First-principles data

Within B3LYP-D4/C-PCM with no outer waters, aqueous-phase [Bi(H2PO4)2(H2O)4]+ (distorted pentagonal pyramidal, singlet, ligand bound by 2 phosphoryl O, protonated at phosphoryl O ×4; ligand, in any protonation state: phosphate) is found to have a shortest Bi–O(phosphoryl) bond length of 2.190 Å, a longest Bi–O(phosphoryl) distance of 2.341 Å, a min. Bi–water bond length of 2.479 Å and a longest Bi–OH2 bond length of 2.562 Å.